Simulation summary

Sn(H₃SiO₄)(OH)₄(H₂O)⁻ (aq) (octahedral, singlet, ligand bound by 1 O, protonated at O ×3; ligand, in any protonation state: silicate) was studied in B3LYP-D4/C-PCM with no outer waters, where its bond distance d(O–H) for the H with the most positive atomic charge equals 0.972 Å, its zero-point vibrational energy (ZPVE) equals 326.8 kJ/mol and its coordination number of Sn equals 6. Within HSE06 ΔSCF on r²SCAN geometries, a H–Al defect pair (Hᵢ–Al_Si) in zircon-type hafnium orthosilicate (charge 0, atom: O with 1 H at 0.99 Å, 1 Al at 1.80 Å and 2 Hf at 2.20 to 2.40 Å, 1.0 Å from the defect) (remark: such values missed their lab check) is found to have an O 1s core-level shift (CLS) referenced to the ideal bulk crystal of 1.75 eV. Within optB88-vdW//rev-vdW-DF2, scission of surface-bound CHCHCCHCC into surface-bound CCHCC and C₂H₂ on Ir(100) (remark: the same calculation in rev-vdW-DF2 missed its lab check) is found to have a barrier height from the adsorbed reactant to the transition state of 1.31 eV. Within HSE, a vacancy–Na defect pair (V_O–Na_Zn) in ZnO (zinc(II) oxide) (charge 0, spin 1/2, about Cs symmetry, nucleus: O with 4 Zn at 1.94 to 1.99 Å, 1.94 Å from the atom with the most spin, mean of 2 alike) (remark: this charge is never the stable one) is found to have a l = 1 component of the spin population in the atom's PAW sphere of 0.019 electrons. Within r²SCAN + T-matrix, a Zn interstitial (Znᵢ) in zinc-blende aluminium phosphide (in the q = +2 charge state) (remark: not checked against measurements; the defect's scattering is probably a little low; a charged defect's resonance can depend on the cell's size) is found to have a f_res,min from the phonon scattering phase shifts, sharp or broad resonance of 3.1 THz. A Cu–Zr defect pair (Cuᵢ–Zr_Si) in α-quartz silicon dioxide (charge +1, atom: Cu with 4 O at 2.03 to 2.14 Å, part of the defect) was studied in PBEsol ΔSCF on r²SCAN geometries (remark: such values missed their lab check, which had only other elements), where its Cu 2p binding energy minus that of interstitial copper in charge state +1 equals -0.29 eV. Sr₄Zr₃O₁₀ (Ruddlesden-Popper) ((001)-oriented film under 0% biaxial strain, space group P21/c) was studied in GGA-PBEsol (remark: not checked against measurements; the Ruddlesden-Popper cell can't hold tilts that may lower it), where its energy cost of straining the stress-free cell equals 0.3 meV per formula unit and its avg. in-plane stress (tensile +, compressive −) equals 0.0 GPa. Within LDA, Sc-doped polar orthorhombic HfO₂ (Pca2₁) with Sc on 6.25% of cation sites and charge-compensating vacancies on 1.56% of O sites (polar-phase (111) in-plane lattice, ε∥ = -2%, this phase in its lowest-energy epitaxial orientation, single quasirandom Hf₃₀Sc₂O₆₃ supercell) (remark: not checked against measurements) is found to have a ΔE vs. polar Pca21 film of -1.1 meV per formula unit. Sb_3 cluster on the bare WC(0001) surface with W as the outermost layer (lowest-energy isomer identified, without surface reaction) was studied in r²SCAN+rVV10 (remark: this method missed its lab check), where its Eb/n relative to isolated adatoms (positive = attractive) equals 0.05 eV, its ΔE for detaching one adatom to infinite separation on the surface equals 0.23 eV and its Eb = (E_slab + n E_atom − E_cluster/slab)/n equals 4.69 eV. Within PBEsol on rescaled r²SCAN geometries, cleavage on the (10-11) plane of LiTaO3 in R3c (LiNbO3-type structure, a corrugated cut whose sides interlock by 0.60 Å, with O outermost on both sides) (remark: not checked against measurements; this cut was chosen for its relaxed work, and a flat one may break fewer bonds) is found to have a maximum traction under rigid separation (estimated at the r2SCAN peak-traction opening) of 33.3 GPa. Within PBEsol on r²SCAN geometries, Rh diffusion via vacancies in ZrB₂ (zirconium boride) in P6/mmm (Zr-site substitutional–vacancy pair, vacancy also on the Zr site) (remark: not checked against measurements; may not be converged with the cell's size) is found to have a binding energy of the solute–vacancy pair (positive values mean binding) of 0.49 eV. the CH₃ adsorbate on the CoAl(110) slab with mixed Al–Co termination and a pre-existing adlayer of 6.6 CO units per nm² (periodic surface cell of 0.91 square nanometres) was studied in rev-vdW-DF2 (remark: this method missed its lab check on clean surfaces), where its surface binding energy of the adsorbate, Eb (negative if bound) equals -1.96 eV and its ΔE_ads relative to the clean surface (positive = weaker adsorption) equals 0.34 eV. Within r²SCAN, an In vacancy with added 2 H near the interface of amorphous HfO2 on amorphous In2O3 (0.8 Å into the amorphous In2O3 from interface 1) (remark: one site in one model; the glass itself may hold the carrier; includes a wider rearrangement of the stack; involves a charge at which the stack's own anions bond to each other; the same calculation in HSE06 missed its lab check) is found to have an E(+4/+3) − EV, with EV of amorphous In₂O₃ of 0.16 eV and an E(+3/0) − EV, with EV of amorphous In₂O₃ of 0.25 eV. The band of the bend of NH bonded to three Ru (mixed with the in-plane vibration of H bonded to three Ru; 2 modes per cell) at the reacting site after the step NH2* → NH* + H* (earlier: NH2 is adsorbed alone) on bare ruthenium (0001) substrate (slab model with a cell area of 1.0 nm²) was studied in GGA-PBEsol (remark: not checked against measurements; the product may have lower forms), where its infrared intensity per cell for polarization perpendicular to the surface equals 0.0 km/mol. Within DD-RSH-CAM, Sr on In's site in bixbyite In2O3 in Ia-3 (on the 8a site with 6 O neighbours at a mean 2.18 Å) is found to have a shortest Sr–O bond length, q = +1 of 2.39 Å and a strontium displacement from the lattice site in the +1 charge state of 0.02 Å. Within rev-vdW-DF2, the reaction Ni(CH2CHCH2)(Cp)* → Ni(CH2CHCH2)* + (Cp)* on Ni-terminated δ-Ni2Si(100) (axes b < a < c) precovered with 1.9 CH2CHCH2 per nm² (1.05 nm² cell) (remark: this method missed its lab check on clean surfaces' barriers; the layer rearranges into a higher form than its reference, and a lower one may exist) is found to have a transition-state energy relative to the gas-phase reactant of -1.83 eV.